First-principles data

| compound | system | method | remark | result |
|---|---|---|---|---|
| Si on Ga's site near the interface of amorphous SiO2 on amorphous InGaZnO4 | 6.2 Å into the amorphous InGaZnO4 from interface 2, at a site bonded to 5 O | HSE06 hybrid DFT | one site in one model | net spin moment (charge state +1) 0.00 μB; length of the Si atom's shortest bond, to O (charge state +1) 1.676 Å; intrinsic atomic orbital (IAO) charge of the Si atom (charge state +1) 1.70 e |
| O vacancy near the interface of nitrided SiO2 on 4H-SiC(11-20) | 0.6 Å from interface 1 in a-SiO2, coordinated by 2 Si | HSE06 hybrid DFT | one site in one model | net spin moment (charge state -1) 1 μB; shortest distance across the vacancy, Si-Si (charge state -1) 3.61 Å; largest Hirshfeld spin of one atom, on Si (charge state -1) 0.52 μB |
| a Ga vacancy with added 2 H near the interface of Al2O3 on As-terminated In0.5Ga0.5As(001) | 5.4 Å into the In0.5Ga0.5As from interface 1, the upper As-terminated (001) face of In0.5Ga0.5As against Al2O3 | HSE06 hybrid DFT | one site in one model | net spin moment (charge state 0) 1 μB; largest Hirshfeld spin of one atom, on As (charge state 0) 0.47 μB |
| V_O near the GeO2/Ge(001) interface | 4.1 Å from interface 1 in a-GeO2, coordinated by 2 Ge | HSE06 hybrid DFT | one site in one model | net spin moment (charge state 0) 0.00 μB; shortest distance across the vacancy, Ge-Ge (charge state 0) 2.50 Å |